{"formula": "Li2N2S3O3", "sg": "C2, No. 5", "xc": "DFT (LDA)", "remark": "doubtful", "longest Li–X distance (X = first-shell neighbor) [Å]": 2.237}
{"formula": "Li2TaNbO6", "sg": "P4/m, No. 83", "xc": "DFT-PBE", "elastic stiffness constant C33 [GPa]": 468.6, "elastic stiffness constant C44 [GPa]": 67.03}
{"formula": "BaHfO2", "sg": "R3m, No. 160", "xc": "DFT-PBEsol", "average volume per atom [A^3/atom]": 19.7}
{"formula": "PtS2 (platinum disulfide)", "case": "two-dimensional crystal", "xc": "DFT-PBEsol", "frequency of the lowest Γ-point optical mode (negative values denote imaginary frequencies) [1/cm]": 300.2}